We ran DFT (r2SCAN) on Ta2BiLuO8 (#82) and found that its net moment is 0.00 μB per atom. We ran DFT (r2SCAN) on MgCN2 (#122) and found that its net moment is 0.00 μB per atom. We ran r2SCAN+rVV10 on H4P3O3Cl7 (#1) and found that its net moment is 0.00 μB per atom. When YZrI6 (P-62m) is calculated with r2SCAN+rVV10, the net moment is 0.00 μB per atom.